According to r²SCAN, Sc at the Σ11 (332)[1-10] symmetric tilt grain boundary in bcc Mo (substituting for Mo 2.5 Å from the boundary plane, one solute atom per 0.93 nm²) (remark: this method missed its lab check) has an impurity segregation energy with respect to the substitutional position in bulk Mo (negative = attractive) of -0.24 eV.